Computed values

## Zn2SiS4 (No. 82)
r2SCAN meta-GGA results
total magnetic moment per atom: 0.0 μB/atom

## Nb5NaK4O15 (No. 6), (10-5) slab
r2SCAN meta-GGA results
remark: may be polar
surface formation energy: 0.8 J/m^2

## Al5Ag3Ba (No. 63)
isotropic Eliashberg theory in r2SCAN results
isotropic Eliashberg Tc: 0.7 K

## Ga4NiMg (No. 63), start: r²SCAN
G0W0@r2SCAN results
G0W0 quasiparticle lifetime of electrons 2 eV above the Fermi level: 14.8 fs
hot-electron inelastic mean free path at 2 eV calculated with G0W0: 12.6 nm
quasihole lifetime at 2 eV from one-shot GW: 9.2 fs
inelastic mean free path (IMFP) of 2 eV holes from G₀W₀: 1.8 nm
hot-electron inelastic mean free path at 5 eV calculated with G0W0: 2.88 nm

## AlNa3As2 (No. 72)
r2SCAN meta-GGA results
shear modulus of elasticity: 15 GPa
elastic modulus (E): 38 GPa

## beta-PbO
r2SCAN+rVV10 results
E_form: -1.3 eV per atom
observed: formation enthalpy -218 kJ/mol (298 K, yellow form)

## Y4As3 (R-3m), (01-18) surface
r2SCAN meta-GGA results
surface formation energy: 0.8 J/m^2

## LaAu3Si2 (C2/m), (001) surface
r2SCAN meta-GGA results
surface formation energy: 0.9 J/m^2